First-principles data

Q: What does mTASK give for lutetium on the magnesium site (LuMg) (4-fold site) in magnesium boronitride (Mg3BN3) (space group P4/mmm) (1-in-12 replacement)?
A: The theoretical widest gap near the Fermi level is 1.067 eV and the theoretical gap between filled and empty levels is 0.000 eV.

Q: What does GGA-PBEsol give for AgGaTe2 (space group I-42d)?
A: The lattice constant a is 6.276 Å and the lattice constant c is 12.11 Å.
Measurements on it find a = 6.283, c = 11.94 Å (chalcopyrite).

Q: What does r²SCAN give for a neutral oxygen vacancy (VO) (site 2 of 3) in Fe2LaKO6 (space group P4/mmm) (40-site supercell)?
A: The mean outward shift of the defect site's first shell of neighbours is 0.056 Å and the largest shift of a host atom is 0.392 Å.

Task: estimate the r²SCAN result for nitrogen on the phosphorus site (NP) (site 2 of 3) in In6P3AsSb2 (space group Pm) (1-in-6 replacement).
Answer: lattice constant a 7.473 Å, lattice constant b 4.286 Å, lattice constant c 10.54 Å, mean distance from the doped site to its 4 nearest neighbours 2.296 Å and change in volume per atom -3.491 %

Task: estimate the HISS result for the (100) face of Rh2TaMg (space group I4/mmm) (4.2 Å thick film).
Answer: work function 4.33 eV

Q: What does r²SCAN give for Pt3Zr2Si4 (space group Cmce)?
A: The volume is 15.6 Å³/atom.

Q: What does PET-OMat-S (machine-learned potential) give for BiAg5Mg4 (space group P4/mmm)?
A: The lowest optical phonon at the zone centre (negative if imaginary) is 27.39 cm⁻¹.

Q: What does r²SCAN give for AlMg5Ca6 (space group Immm)?
A: The volume is 30.2 Å³/atom.

Task: estimate the rev-vdW-DF2 result for TiSn2Te6 (space group P-31m).
Answer: volume 30.4 Å³/atom

Q: What does r2SCAN+D3(BJ) give for SnSiS2Se2 (space group P1)?
A: The hole mass (harmonic mean over directions) is 0.563 m_e.

Q: What does r2SCAN+D3(BJ) give for a neutral Sb vacancy (site 2 of 2) in In2AsSb (space group P1) (32-atom cell, from the pure elements) (remark: doubtful: it includes the strain energy of another functional's geometry)?
A: The defect formation energy is 2.73 eV.

Task: estimate the r²SCAN result for the (110) surface of Ti3Pt5 (space group P4/mmm) (9.3 Å film).
Answer: density of states within about 0.2 eV of the Fermi level 0.660 states/eV per atom